α-cristobalite SiO$_{2}$(101) with a single-silanol density of 4.9 nm⁻², band of the antisymmetric Hf-Cl stretch of Cl bonded to Hf (mixed with the skeletal bend at Hf bonded to two Cl and three O; 2 modes per cell) at the reacting site after the step O-HfCl3* + iPrOH → O-HfCl2(OiPr)* + HCl (earlier: HfCl4 binds at O-H and loses Cl as HCl), 1.6 nm² cell by DFT (PBEsol) (remark: such values missed their lab check in r2SCAN+rVV10; another conformer than in r2SCAN+rVV10; the product may have lower forms; less sure, as it couples to atoms that were held) -> intensity-weighted average harmonic wavenumber 327 cm-1